Crystal  Case  Method  Remark  Eea relative to the bulk conduction-band edge (positively polarised face) [eV]  Electron affinity E_vac − EC (bulk EC, surface with negative bound polarization charge) [eV]
a free-standing (101) film of 5 cation layers cut from polar orthorhombic (Pca21) HfO2  polar axis c, bare  HSE06 on r²SCAN+rVV10 geometries  not checked against measurements; it may have no barrier to the lower form; only metastable; the k-mesh can miss a band edge  0.81  2.07